wurtzite GaN (P63mc), Sc on Ga's site next to interstitial H, net spin 1 μB at charge 0 and 0 μB at charge -1 by DD-r2SCAN (remark: one charge is never the lowest (negative U); the pair isn't bound at some charges; such values missed their lab check) => relaxation energy (charge 0, from the geometry of charge -1) 0.84 eV, Huang Rhys factor (charge 0, from the geometry of charge -1) 19, effective phonon energy (charge 0, along the 0/-1 configuration coordinate) 40 meV, relaxation energy (charge -1, from the geometry of charge 0) 1.14 eV, Huang Rhys factor (charge -1, from the geometry of charge 0) 23, effective phonon energy (charge -1, along the 0/-1 configuration coordinate) 47 meV
baddeleyite-type hafnia, tantalum interstitial (Ta_{i}), net magnetization 1 μB (q = 0), 0 μB (q = -1) by DD-r2SCAN (remark: such values missed their lab check) => relaxation energy (charge 0, from the geometry of charge -1) 0.65 eV, Huang Rhys factor (charge 0, from the geometry of charge -1) 17, effective phonon energy (charge 0, along the 0/-1 configuration coordinate) 27 meV, relaxation energy (charge -1, from the geometry of charge 0) 0.62 eV, Huang Rhys factor (charge -1, from the geometry of charge 0) 16, effective phonon energy (charge -1, along the 0/-1 configuration coordinate) 26 meV
4H-silicon carbide, sulfur on the carbon site (SC), C(h) site, total magnetization 1 μ_B (q = +1) and 0 μ_B (q = 0) by HSE06 hybrid DFT (remark: such values missed their lab check) => relaxation energy (charge +1, from the geometry of charge 0) 0.57 eV, Huang Rhys factor (charge +1, from the geometry of charge 0) 11, effective phonon energy (charge +1, along the +1/0 configuration coordinate) 46 meV, relaxation energy (charge 0, from the geometry of charge +1) 0.34 eV, Huang Rhys factor (charge 0, from the geometry of charge +1) 5.9, effective phonon energy (charge 0, along the +1/0 configuration coordinate) 50 meV
sapphire (aluminum oxide), ruthenium interstitial (Ru_{i}), net magnetization 2 μB (q = +4), 1 μB (q = +3) by HSE06 hybrid DFT (remark: the same atoms are lower as another defect; it has rearranged away from the named sites; an unsure charge correction; such values missed their lab check) => relaxation energy (charge +4, from the geometry of charge +3) 1.03 eV, Huang Rhys factor (charge +4, from the geometry of charge +3) 13, effective phonon energy (charge +4, along the +4/+3 configuration coordinate) 64 meV, relaxation energy (charge +3, from the geometry of charge +4) 1.09 eV, Huang Rhys factor (charge +3, from the geometry of charge +4) 14, effective phonon energy (charge +3, along the +4/+3 configuration coordinate) 67 meV
β-Si3N4 (P63/m), interstitial Pt, net spin 1 μB at charge -1 and 0 μB at charge -2 by HSE06 hybrid DFT (remark: one charge is never the lowest (negative U); such values missed their lab check) => relaxation energy (charge -1, from the geometry of charge -2) 0.87 eV, Huang Rhys factor (charge -1, from the geometry of charge -2) 15, effective phonon energy (charge -1, along the -1/-2 configuration coordinate) 51 meV, relaxation energy (charge -2, from the geometry of charge -1) 0.92 eV, Huang Rhys factor (charge -2, from the geometry of charge -1) 15, effective phonon energy (charge -2, along the -1/-2 configuration coordinate) 55 meV
diamond cubic silicon, monovacancy (VSi), net magnetization 1 μB (q = +1), 0 μB (q = 0) by HSE06 hybrid DFT (remark: the spin is unsure; a lower electronic state was found; may be wrong, to judge by measurements; from an extrapolated curve; such values missed their lab check) => relaxation energy (charge +1, from the geometry of charge 0) 0.32 eV, Huang Rhys factor (charge +1, from the geometry of charge 0) 23
α-quartz SiO2 (P3221), Ga on Si's site next to interstitial H, net spin 1 μB at charge -1 and 0 μB at charge -2, in a metastable form at charge -1 by HSE06 hybrid DFT (remark: one charge is never the lowest (negative U); the pair isn't bound at some charges; such values missed their lab check) => relaxation energy (charge -1, from the geometry of charge -2) 2.43 eV, relaxation energy (charge -2, from the geometry of charge -1) 2.55 eV